Computed values

Au₇Cu₃ in C2, (100) plane strained biaxially by -3% by PBE => maximum distance from Cu to its first-shell neighbors 3.181 Å, ε⊥ (normal to the (100) plane) 5.171 %
Co₇Cu in C2/m, [001] axis strained uniaxially by -0.5% by PBEsol => maximum distance from Cu to its first-shell neighbors 2.488 Å, avg. transverse strain εT 0.202 %
Cu3CSe in Amm2 by PBE => maximum distance from Cu to its first-shell neighbors 2.061 Å
InCu7O4 in C2/m, -2% biaxial strain in the (001) plane by r2SCAN => maximum distance from Cu to its first-shell neighbors 1.848 Å